outward O diffusion at the Si-terminated h-MoSi₂(101̄1) surface, most weakly bound atom of a 5.6 atoms/nm² O adlayer (4 per cell), the rest remaining adsorbed, from its most stable site at a depth of 2.15–4.3 Å to its most stable subsurface site within 2.15 Å of the surface by BEEF-vdW on rescaled rev-vdW-DF2 geometries (remark: not checked against measurements; not the effective barrier, as the route passes a lower minimum that would trap the atom) -> energy of the saddle point relative to the starting site, without zero-point energy 0.26 eV
outward P diffusion at TiSi(210) (Si/Ti termination), axes b < c < a, 1.0 P atoms/nm², from its most stable site up to 2.15 Å deep to that on the surface by BEEF-vdW on rescaled rev-vdW-DF2 geometries (remark: not checked against measurements; metastable, as a structure with a displaced host atom lies over 1 eV lower; a lower route may have been missed; the saddle leads to a state with a displaced host atom; not the effective barrier, as the route passes a lower minimum that would trap the atom) -> energy of the saddle point relative to the starting site, without zero-point energy 0.17 eV
H out-diffusion at Si-terminated Mo₃Si(110), 1.5 H/nm², most stable site at 2.15–4.3 Å depth → most stable site at depth ≤ 2.15 Å by rev-vdW-DF2 (remark: not checked against measurements; not the effective barrier, as the route passes a lower minimum that would trap the atom) -> energy of the saddle point relative to the starting site, without zero-point energy 0.38 eV
fluorine in-diffusion at the N-terminated ε-TaN(101̄1) surface, adsorbed fluorine at 4.8 atoms per nm² (4 per cell), only the most loosely bound atom below the surface, moving from its most favorable site at most 2.15 Å deep to the most favorable one between 2.15 and 4.3 Å deep by r²SCAN+rVV10 on rescaled rev-vdW-DF2 geometries (remark: not checked against measurements; metastable, as a structure with a displaced host atom lies lower; the saddle leads to a state with a displaced host atom; not the effective barrier, as the route passes a lower minimum that would trap the atom) -> energy of the saddle point relative to the starting site, without zero-point energy 0.89 eV
O out-diffusion at Al-terminated Al₃Ta(110), 1.4 O/nm², most stable site at 2.15–5 Å depth → most stable site at depth ≤ 2.15 Å by rev-vdW-DF2 (remark: not checked against measurements; not the effective barrier, as the route passes a lower minimum that would trap the atom) -> energy of the saddle point relative to the starting site, without zero-point energy 0.41 eV
diffusion of subsurface P toward the Si-terminated tetragonal WSi₂(112) surface, 1.2 P/nm², subsurface (≤ 2.15 Å deep) → surface, most stable site of each by RPBE on rescaled rev-vdW-DF2 geometries (remark: not checked against measurements; a host atom moved far off its site; metastable, as a structure with a displaced host atom lies over 1 eV lower; the saddle leads to a state with a displaced host atom; not the effective barrier, as the route passes a lower minimum that would trap the atom) -> energy of the saddle point relative to the starting site, without zero-point energy 0.16 eV
N out-diffusion at Sc-terminated ScSi(010), axes c < a < b, the most weakly bound atom of an adsorbed layer of 5.2 N atoms/nm² (3 per cell), with the others left on the surface, from its most stable site up to 2.15 Å deep to that on the surface by rev-vdW-DF2 (remark: not checked against measurements; a lower route may have been missed; not the effective barrier, as the route passes a lower minimum that would trap the atom) -> energy of the saddle point relative to the starting site, without zero-point energy 0.07 eV
near-surface O out-diffusion in W(110), O adlayer at 5.3 at./nm² (3 at./cell), only the most weakly held atom starting below the surface, from its energetically preferred site within a depth of 2.15 Å to its preferred surface site by BEEF-vdW on rescaled rev-vdW-DF2 geometries (remark: not checked against measurements; metastable, as a structure with another adatom moved lies lower; the saddle leads to a state with another adatom moved; not the effective barrier, as the route passes a lower minimum that would trap the atom) -> energy of the saddle point relative to the starting site, without zero-point energy 0.03 eV
outward O diffusion at the Al-terminated (110) surface of γ-TiAl, indices of the four-atom cell, the most weakly bound atom of an adsorbed layer of 4.4 O atoms/nm² (3 per cell), with the others left on the surface, from its most stable site 2.15 to 5 Å deep to that up to 2.15 Å deep by r²SCAN+rVV10 on rescaled rev-vdW-DF2 geometries (remark: not checked against measurements; the slab may have a lower magnetic state; the shallow and deep sites lie at nearly one depth; not the effective barrier, as the route passes a lower minimum that would trap the atom) -> energy of the saddle point relative to the starting site, without zero-point energy 0.97 eV
near-surface S out-diffusion in Ir(111), 1.7 S/nm², most stable site at 2.15–4.3 Å depth → most stable site at depth ≤ 2.15 Å by rev-vdW-DF2 (remark: not checked against measurements; a host atom moved far off its site; the saddle leads to a state with a displaced host atom; not the effective barrier, as the route passes a lower minimum that would trap the atom) -> energy of the saddle point relative to the starting site, without zero-point energy 0.30 eV
Si diffusion into the Pd(111) surface, 1.7 Si per nm², inward diffusion, most stable site on the surface to most stable site at 2.15–4.3 Å depth by rev-vdW-DF2 (remark: not checked against measurements; the saddle leads to a state with a displaced host atom; not the effective barrier, as the route passes a lower minimum that would trap the atom) -> energy of the saddle point relative to the starting site, without zero-point energy 1.08 eV
inward migration of Cl at Si-terminated C49-TiSi₂(021), axes a < c < b, 1.2 Cl atoms/nm², from its most stable site up to 2.37 Å deep to that 2.37 to 4.73 Å deep by RPBE on rescaled rev-vdW-DF2 geometries (remark: not checked against measurements; the real surface would probably be partly covered by its own adatoms; metastable, as a structure with a displaced host atom lies over 1 eV lower; the saddle leads to a state with a displaced host atom; not the effective barrier, as the route passes a lower minimum that would trap the atom) -> energy of the saddle point relative to the starting site, without zero-point energy 1.79 eV